CoYB<sub>5</sub>O<sub>10</sub> (P2<sub>1</sub>/c) was studied in r²SCAN+U (remark: the magnetic order is undecided), where its maximum local moment m<sub>max</sub> equals 2.62 μB, its saturation magnetization equals 0.23 T and its energetic preference for ferromagnetism over the lowest-lying alternative ordering equals 0.0 meV per magnetic atom. Within r²SCAN+rVV10, the (110) surface of CaCr4C4 (I4/m) is found to have a surface energy γ of 2.1 J m-2. Within DFT-r2SCAN, Sc<sub>2</sub>Ti<sub>2</sub>N<sub>3</sub> (scandium titanium nitride) (R-3m) is found to have a net spin moment of 0.0 Bohr magnetons per atom. MgCd2S3 (Cmc21) was studied in DD-r²SCANH with spin-orbit coupling, where its calculated band-gap energy equals 3.7 eV.